crystal  symmetry  system  experiment  functional  remark  CBM depth below vacuum [eV]
Ag2CuPS4  I-4  (001) surface, ending in Ag (out of AgCu) over 2 S, from the bulk band edges  -  r²SCAN  -  3.53
InF2  C2/c  (11-1)-oriented surface, outermost layer half a layer of In, subsurface F, from the bulk band edges  -  HSE  -  3.85
SrAu2O4  I4_1/a  (121)-oriented surface, outermost layer O, subsurface O and Sr, from the bulk band edges  -  HSE  -  3.32
ferruccite (NaBF4)  Cmcm  (010)-oriented surface, outermost layer 2 F, subsurface NaB, from the bulk band edges  -  HSE  -  0.57
RbInP2O7  P2_1/c  (001)-oriented surface, outermost layer half a layer of O, subsurface O, from the bulk band edges  -  r²SCAN  -  2.75
YCu7O12  Im-3  (110)-oriented surface, outermost layer 2 O, subsurface O, from the bulk band edges  -  HSE  -  6.07
CrN2  P63/mmc  (10-12) surface, ending in CrN2 over CrN2, from the bulk band edges  -  HSE  -  4.17
low-BaSi2O5  -  (210)-oriented surface, outermost layer half a layer of O, subsurface O and Ba, from the bulk band edges  -  r²SCAN  -  1.81
AgGaTeS  I2_12_12_1  (101)-oriented surface, outermost layer Te, subsurface Ga, from the bulk band edges  -  r2SCAN+rVV10  -  4.45
Na3OCl  Pm-3m  (100)-oriented surface, outermost layer Na2O, subsurface NaCl, from the bulk band edges  -  HSE  -  1.47
Ag2Te4O11  P-1  (010) surface, ending in half a plane of O over half a plane of O and O, from the bulk band edges  -  r²SCAN  -  5.57
SrTiO3  R-3c  (10-11) surface, ending in half a plane of SrO over O, from the bulk band edges  SrTiO3 (Pm-3m): electron affinity 3.9 eV  HSE  -  3.55
Pr(SO4)Cl  P2_1/c  (100)-oriented surface, outermost layer half a layer of O, subsurface SO, from the bulk band edges  -  HSE  4f levels left out  3.20
K2MnP2S6  P2_1/c  (011)-oriented surface, outermost layer KS2, subsurface K, from the bulk band edges  -  r2SCAN+rVV10  -  2.72
Cs2Mn3Te4  Ibam  (010)-oriented surface, outermost layer Mn, subsurface CsTe2, from the bulk band edges  -  r2SCAN+rVV10  -  3.21
K4Ru2OCl10  I4/mmm  (103)-oriented surface, outermost layer half a layer of KO, subsurface 2 Cl, from the bulk band edges  -  HSE  -  5.06
K6Pb2O5  P-1  (101) surface, ending in KPbO over O, from the bulk band edges  -  r²SCAN  -  1.14
AgGaGeO4  I-4  (112) surface, ending in half a plane of O over AgGaGe, from the bulk band edges  -  r²SCAN  -  4.86
Bi2Mg4O9  P-3c1  (01-11) surface, ending in O over Mg and O, from the bulk band edges  -  r²SCAN  -  4.69
AgPO3  P2_1/c  (001)-oriented surface, outermost layer Ag, subsurface O, from the bulk band edges  -  HSE  -  4.09
Sr2YGaS5  Cmc2_1  (010)-oriented surface, outermost layer S, subsurface S, from the bulk band edges  -  HSE  -  4.32
Sr3V2H2O5  Immm  (101)-oriented surface, outermost layer Sr, subsurface O, from the bulk band edges  -  r²SCAN  -  1.79
CaTiO3  Cmcm  (001)-oriented surface, outermost layer O, subsurface Ti2O2, from the bulk band edges  -  r²SCAN  -  4.07
Rb2RuO4  Pnma  (010)-oriented surface, outermost layer O, subsurface Rb2RuO2, from the bulk band edges  -  r²SCAN  -  3.18
LaP3O9  C222_1  (110)-oriented surface, outermost layer LaO, subsurface 2 O, from the bulk band edges  -  r²SCAN  -  1.35
CsNdP4O12  P2_1  (100)-oriented surface, outermost layer O, subsurface O and P, from the bulk band edges  -  HSE  4f levels left out  2.17
PbTiO3  P2/c  (100)-oriented surface, outermost layer half a layer of Pb, subsurface O, from the bulk band edges  -  HSE  -  1.59
Ag2ScGaSe4  I-4  (110) surface, ending in Se over AgSc, from the bulk band edges  -  r2SCAN+rVV10  -  5.03
Gd11Y5O24  C2  (21-1)-oriented surface, outermost layer 3 O, subsurface 3 O, 3 O, 3 O and Gd5Y, from the bulk band edges  -  HSE  -  1.36
Ca2MgSb2  Cmc2_1  (010)-oriented surface, outermost layer Ca, subsurface Sb, from the bulk band edges  -  HSE  -  1.93
Sr4Nb2O9  P6_3/m  (10-10)-oriented surface, outermost layer 2 Sr (out of Sr2Nb2), subsurface 2 O, O, O, 2 Nb (out of Sr2Nb2) and 2 O, from the bulk band edges  -  r²SCAN  -  -0.14
Cd3ZnS4  P-43m  (100)-oriented surface, outermost layer half a layer of Cd, subsurface 2 S, from the bulk band edges  -  r²SCAN  -  4.02